First-principles data

Compound & Symmetry & Functional & Result \\
\hline
CrSn2F6 & P-1 & r2SCAN+U+rVV10 & energy above the ground-state hull 76 meV atom⁻¹; crystal density 4.83 g cm⁻³; formation energy per atom including spin-orbit coupling -2.484 eV atom⁻¹ \\
SnInAgSe4 & Imma & r2SCAN+rVV10 & energy above the ground-state hull 0.0 meV atom⁻¹; cohesive energy 3.35 eV atom⁻¹; crystal density 6.06 g cm⁻³; formation energy per atom including spin-orbit coupling -0.472 eV atom⁻¹ \\
BiCoO(PO4) & P21/c & r2SCAN+U & energy above the ground-state hull 0.0 meV atom⁻¹; crystal density 6.13 g cm⁻³; formation energy per atom including spin-orbit coupling -1.906 eV atom⁻¹ \\
VO4Se & P21/c & r2SCAN+U & energy above the ground-state hull 8 meV atom⁻¹; crystal density 4.16 g cm⁻³ \\
CoNiCa2N2 & Pmmm & r²SCAN & energy above the ground-state hull 0.0 meV atom⁻¹; cohesive energy 4.59 eV atom⁻¹; crystal density 4.23 g cm⁻³ \\
Ba3SeS2 & P-3m1 & r2SCAN+rVV10 & energy above the ground-state hull 4 meV atom⁻¹; cohesive energy 5.02 eV atom⁻¹; crystal density 4.55 g cm⁻³ \\
CdCu2GeTe3S & Cm & r2SCAN+rVV10 & energy above the ground-state hull 34 meV atom⁻¹; cohesive energy 3.29 eV atom⁻¹; crystal density 5.85 g cm⁻³; formation energy per atom including spin-orbit coupling -0.252 eV atom⁻¹ \\
Ti2Cu2La2Ba2O11 & P4/mmm & r²SCAN & energy above the ground-state hull 0.0 meV atom⁻¹; cohesive energy 6.13 eV atom⁻¹; crystal density 6.44 g cm⁻³ \\